bare amorphous InGaZnO4, surface O atom (bonded to Ga, and to Mo of the adsorbate; 0.2 Å below the adsorbate-free surface's top heavy atom) beside intact adsorbed MoF6, coverage 0.86 per nm² by HSE06 ΔSCF on r²SCAN+rVV10 geometries (remark: its lab check passed, but had no case like this; one small patch, and a learned potential made the glass; partly dissociated, with a bond stretched by over 18%; a bond of the surface opens; less sure, as electrons probably drifted into a level that the hole pulls down) → core-level O 1s binding energy (from the vacuum level of the adsorbate-free surface, calibrated to one measured line) 538.29 eV, core-level O 1s binding-energy shift (relative to the substrate's own line) 2.24 eV
amorphous Al2O3 with 7.2 OH per nm², surface O atom (bonded to H and Al, and to Si of the adsorbate; 0.1 Å below the adsorbate-free surface's top heavy atom) beside intact adsorbed SiMeCl3, coverage 0.90 per nm² by r²SCAN ΔSCF on r²SCAN+rVV10 geometries (remark: its lab check passed, but had no case like this; one small patch, and a learned potential made the glass; the surface is metastable, as it has a lower form; at best metastable, as a reacted form is lower; a bond of the surface opens) → core-level O 1s binding energy (from the vacuum level of the adsorbate-free surface, calibrated to one measured line) 538.52 eV, core-level O 1s binding-energy shift (relative to the substrate's own line) 2.49 eV, initial-state part of the O 1s shift (relative to the substrate's own line) 1.99 eV, final-state (screening) part of the O 1s shift (relative to the substrate's own line) 0.50 eV
hydroxylated monoclinic ZrO2(-111), with 4.5 bridging OH per nm², O atom (in CH3O3S; bonded to S, and to Zr of the surface; one of 2 alike) of reacted MeSO3H (split into CH3O3S (on Zr) and H (on O)), coverage 0.75 per nm² by r²SCAN ΔSCF on r²SCAN+rVV10 geometries (remark: its lab check passed, but had no case like this; other products may be lower) → core-level O 1s binding energy (from the vacuum level of the adsorbate-free surface, calibrated to one measured line) 537.16 eV, core-level O 1s binding-energy shift (relative to the substrate's own line) 2.50 eV, initial-state part of the O 1s shift (relative to the substrate's own line) 1.28 eV, final-state (screening) part of the O 1s shift (relative to the substrate's own line) 1.22 eV
α-cristobalite SiO2(101) with 4.9 single silanols per nm², surface O atom (bonded to Si, and to Hf of the adsorbate; level with the adsorbate-free surface's top heavy atom) beside the adsorbed product of the step O-Hf(MeCp)2(OMe)* + O3 → O-Hf(MeCp)(OMe)(MeCpO3)* (earlier: Hf(MeCp)2Me(OMe) binds at O-H and loses Me as CH4), coverage 0.61 per nm² by HSE06 ΔSCF on r²SCAN+rVV10 geometries (remark: its lab check passed, but had no case like this; the product may have lower forms) → core-level O 1s binding energy (from the vacuum level of the adsorbate-free surface, calibrated to one measured line) 536.63 eV, core-level O 1s binding-energy shift (relative to the substrate's own line) -1.32 eV
adsorbate-free W (110) facet, O atom (bonded to C, and to W of the surface; accepting an H bond from O) of intact adsorbed acetylacetone (enol), coverage 0.88 per nm² by r²SCAN ΔSCF on r²SCAN+rVV10 geometries (remark: its lab check passed, but had no case like this) → core-level O 1s binding energy (from the Fermi level, calibrated to one measured line) 531.20 eV
fluorinated monoclinic HfO2(-111), with 18.3 F per nm², O atom (bonded to C, and to Hf of the surface) of intact adsorbed acetylacetone (enol), coverage 0.76 per nm² by r²SCAN ΔSCF on r²SCAN+rVV10 geometries (remark: its lab check passed, but had no case like this; the surface is metastable, as it has a lower form; a bond of the surface opens) → core-level O 1s binding energy (from the vacuum level of the adsorbate-free surface, calibrated to one measured line) 539.66 eV, core-level O 1s binding-energy shift (relative to the substrate's own line) 1.82 eV, initial-state part of the O 1s shift (relative to the substrate's own line) 1.05 eV, final-state (screening) part of the O 1s shift (relative to the substrate's own line) 0.77 eV